Calculations on the tetragonal CuGaS2(110)/fluorite CaF2(110) interface with r2SCAN+rVV10 with HSE06 band edges yield a valence band offset ΔE_v (positive if lower in the substrate) of 4.75 eV and a conduction band offset ΔE_c (positive if lower in the substrate) of -2.56 eV.
With r2SCAN+rVV10, we obtain for Cmcm ZrGe2(010) on I41/a CaWO4(001) (remark: this method failed a lab check: work of separation) a work of interfacial separation of 1.49 J/m^2.
Calculations on Rh on Ge(110) with r2SCAN with HSE06 band edges yield an n-SBH of 0.702 eV and a p-SBH of -0.0493 eV. When Rh on Ge is measured, the Schottky barrier for electrons is 0.4 eV (300 K, n-type, highest reported value).
With r2SCAN+rVV10 with HSE06 band edges, we obtain for I-42d MgSiAs2(100) on Fd-3m Si(110), fit 2 a valence band offset ΔE_v (positive if lower in the substrate) of -0.541 eV and a conduction band offset ΔE_c (positive if lower in the substrate) of 0.100 eV.
With r2SCAN+rVV10, we obtain for α-Nd2S3(101) on top of cubic InP(110) a work of interfacial separation of 0.712 J/m^2, a shortest nearest-neighbor distance across the interface of 2.57 Å and an interfacial dipole of -0.639 eV.
With r2SCAN+rVV10, we obtain for Im-3m Li(100) on P42/mnm RuO2(100), fit 3 a work of interfacial separation of 4.59 J/m^2, a shortest nearest-neighbor distance across the interface of 1.78 Å and a contact potential of -2.70 eV.
With r2SCAN+rVV10, we obtain for WC-type MoP(10-10) on top of wurtz-stannite Cu2MgSiS4(110) a shortest nearest-neighbor distance across the interface of 2.25 Å and an interfacial dipole of 0.767 eV.
With r2SCAN+rVV10, we obtain for rhombohedral Sb in R-3m a compression modulus of 39 GPa. Experiment gives it a bulk modulus of 39.7 GPa.
With r2SCAN+rVV10 with HSE06 band edges, we obtain for the TiSi2-type RuAl2(101)/orthorhombic BaBr2(001) interface a valence band offset ΔE_v (positive if lower in the substrate) of 3.05 eV and a conduction band offset ΔE_c (positive if lower in the substrate) of -1.55 eV.
With r2SCAN+rVV10 with HSE06 band edges, we obtain for a bcc V(110) contact to hexagonal MoS2(0001), coincidence cell 2 (remark: this method failed a lab check: a barrier's change between two metals on one substrate) an n-SBH of 0.761 eV and a p-SBH of 0.685 eV.
Calculations on I4mm Pb2ZrTiO6(100) [perovskite (110)] on Fm-3m GeTe(110), fit 2 with r2SCAN+rVV10 yield a work of interfacial separation of 0.938 J/m^2, a shortest nearest-neighbor distance across the interface of 1.87 Å and an interfacial dipole of -0.454 eV.
Calculations on MoSTe on WTeSe with r2SCAN+rVV10 yield an E_bind of 17.9 meV/Å², an interlayer separation of 3.73 Å and an interfacial dipole of -0.0908 eV.
Calculations on a stack of two RhNiTe4 monolayers with r2SCAN+rVV10 yield an out-of-plane interlayer force constant per unit area of 93.5 GPa/nm, a shear stiffness of 21.2 GPa/nm and an interlayer distance between facing atomic planes of 2.64 Å.
With r2SCAN+rVV10, we obtain for wurtz-stannite Cu2HgSiS4(010) on top of post-perovskite CaPtO3(010) a shortest nearest-neighbor distance across the interface of 2.86 Å and an interfacial dipole of 3.09 eV.
With r2SCAN+rVV10, we obtain for P4/mmm MnPd(001) on P21/c Ca3WO6(001) (remark: this method failed a lab check: work of separation) a work of interfacial separation of 1.21 J/m^2.
Calculations on monoclinic C7Nb10 in C2/m with r2SCAN yield an enthalpy of formation of -0.62 eV per atom.